First-principles data

Within r2SCAN, ScAg₂Sb (scandium silver antimonide) (P4/mmm) is found to have a near-Fermi-level density of states (DOS, window half-width ≈ 0.2 eV) of 0.294 states/eV per atom, an average band velocity magnitude at EF of 5.593 10⁵ m/s, an unscreened plasma energy averaged over polarisation directions of 3.925 eV, an in-plane Drude plasma frequency of 4.449 eV, a Drude plasma frequency for light polarized along c of 2.577 eV and a direction-averaged ρλ of 22.39 10⁻¹⁶ Ω m².
Within HSE06, PdPt2Bi2 (R-3m) is found to have a near-Fermi-level density of states (DOS, window half-width ≈ 0.2 eV) of 0.336 states/eV per atom, a Hill shear modulus of 25.50 GPa, a VRH-averaged elastic modulus E of 71.37 GPa, a C11 of 146.2 GPa, a C12 of 116.1 GPa and a C13 of 92.14 GPa.
the Pd-Ni-Sn compound Pd₂Ni₃Sn₂ (R3̄m) was studied in r2SCAN+rVV10, where its near-Fermi-level density of states (DOS, window half-width ≈ 0.2 eV) equals 0.567 states/eV per atom.
the La-Fe-Co compound LaFeCo₂ (R3̄m) was studied in vdW-DF-cx, where its near-Fermi-level density of states (DOS, window half-width ≈ 0.2 eV) equals 1.120 states/eV per atom, its average band velocity magnitude at EF equals 2.173 10⁵ m/s, its spin polarisation near the Fermi level equals -27.71 % and its maximum local spin moment equals 1.797 μB.